Simulation summary

InP (space group F-43m, #216), ordered alloy formed by replacing 1 out of every 8 In atoms with Ga, F-43m In7GaP8 cell, zero net charge, [111] tensile loading, transverse and shear stresses relaxed | RPBE | true tensile stress (at 13.8% tensile strain): 8.74 GPa | true tensile stress (at 15% tensile strain): 8.47 GPa
clean gold (111) surface, ordered monolayer of the carboxylic acid C13H10O2 (R-COOH → RCOO* + ½ H2, R = biphenyl-4-yl), 3.43 molecules/nm², 1 per cell | rev-vdW-DF2 (remark: without the herringbone reconstruction) | mean number of bonds to the surface: 2 per molecule | mean bond length from the molecule's O to the surface's Au: 2.25 Å
hydroxylated wurtzite ZnO(0001) (5.6 bridging OH/nm²), surface O atom (bonded to H and Zn, and to In of the adsorbate; 0.6 Å above the adsorbate-free surface's top heavy atom) beside the adsorbed product of the step O-H* + InCp → O-In* + CpH, coverage = 0.92/nm2 | r2SCAN on r2SCAN+rVV10 geometries (remark: the slab has an unscreened polarization field; the product may have lower forms) | Bader charge of O (ground state): -1.28 e | Bader charge of O (with the core hole, counting its charge): -0.84 e
CaAg2 (space group Imma, #74), J ∥ [11-1] on (101), single crystal, Fuchs-Sondheimer-type diffuse surfaces with p = 0 | r2SCAN + a Boltzmann size-effect model (remark: not checked against measurements; its bulk resistivity comes from a calculation that missed its lab check) | thin-film resistivity at 295 K (5 nm thick): 23.5 μΩ cm | thin-film resistivity at 295 K (10 nm thick): 16.4 μΩ cm | thin-film resistivity at 295 K (20 nm thick): 12.4 μΩ cm
amorphous ternary oxide containing indium and zinc in a mole ratio of 1 to 1, O atom (bonded to 4 In; 3.99 Å from the defect) at interstitial H (charge -1; as a hydroxyl; nearest metals Zn at 2.5 Å, Zn at 2.5 Å, In at 2.6 Å, In at 2.9 Å and In at 3.1 Å) | r2SCAN (remark: not checked against measurements; a learned potential made the glass; it may ionize in a larger cell; metals trap two of the electrons, and in HSE06 such forms are almost never as stable as charge +1; includes a lasting rearrangement of the glass; without the cell's charged background, about 0.2 eV higher per unit of positive charge; with the core hole its sign may differ) | initial-state O 1s binding-energy shift (relative to its element's mean in the defect-free film): 0.19 eV | initial-state O 1s binding-energy shift (relative to the same atom without the defect): -0.06 eV
c-BN, complex of C substituting for N and Mg substituting for B, minimum-energy configuration at every charge state | HSE06 (remark: it may have changed its form; not checked against measurements) | change in formation energy at -2% biaxial strain in the (001) plane in the most favourable orientation (charge 0): 662 meV
splitting of the silicon model compound Si(OH)3-SiH2F at the Si-Si bond by HF in water, 3 added explicit waters, c(etchant) = 1 mol/L, along the associative path | DLPNO-CCSD(T)/CBS//B3LYP-D4 plus ωB97M-V/SMD solvation (remark: this method missed its lab check; the change with temperature is unreliable) | log10 of the Eyring rate per bond in s⁻¹ (80 °C, 1 mol/L of etchant): -1.8
amorphous ternary oxide containing indium and gallium in a mole ratio of 2 to 1, O atom (bonded to 1 In and 2 Ga at 1.85 to 2.09 Å), pristine, quenched model 3 | r2SCAN (remark: such values missed their lab check; a learned potential made the glass) | quadrupole coupling C_Q of ¹⁷O: 6.05 MHz | field-gradient asymmetry η: 0.22
bare Rh(111), ordered monolayer of the carboxylic acid C12H25NO2 (R-COOH → RCOO* + ½ H2, R = 11-aminoundecyl), 5.36 molecules per nm², 1 per cell | rev-vdW-DF2 (remark: this kind of calculation missed its lab check; such tilts were far too large) | tilt of the tails from the surface normal: 4 degrees
SiC (space group P63mc, #186), 6H, relaxed (pure) shear in the (0001)[1-100] system | PBEsol (remark: not checked against measurements) | engineering shear strain at the peak stress: 24.5 %
β-ZrF4(100) decorated with a single ZrF4 unit, reaction Zr* + 4 F* + 2 HI(g) → ZrF2I2(g) + 2 HF(g) at the added Zr atom (originally bonded to 6 F), 1.54 nm² surface cell | rev-vdW-DF2//r2SCAN+rVV10 (remark: r2SCAN+rVV10 missed its lab check on which materials etch) | overall reaction energy per atom removed: 2.05 eV
aminated (001) surface of monoclinic HfO2 with 3.8 bridging NH2 and 3.8 bridging OH groups per nm², surface Hf atom (bonded to 6 O, and to F of the adsorbate; 1.6 Å below the adsorbate-free surface's top heavy atom) beside reacted F2 (split into F (on N) and F (on Hf)), coverage = 0.95/nm2 | r2SCAN+rVV10 (remark: the surface is metastable, as it has a lower form; other products may be lower) | shortest bond length Hf-O: 2.01 Å | longest bond length Hf-O: 2.25 Å | bond length Hf-F (to the adsorbate): 2.16 Å